First-principles data

Crystal	Space group	System	Functional	Result
Mg₃NiO₄	Pm3̄m	species: H2O	r²SCAN+U	energy released on H₂O uptake 0.89 eV per molecule; H₂O uptake by weight in the first reaction step 24.6 %
nickel sulphate (NiSO₄)	Cmcm	species: H2O	r²SCAN+U	energy released on H₂O uptake 1.01 eV per molecule; H₂O uptake by weight in the first reaction step 11.6 %
wurtzite-kesterite Ag₂ZnSiS₄	-	species: H2O O2	r²SCAN	energy released on H₂O uptake 1.32 eV per molecule; H₂O uptake by weight in the first reaction step 6.2 %; energy released on O₂ uptake 6.60 eV per molecule; O₂ uptake by weight in the first reaction step 5.5 %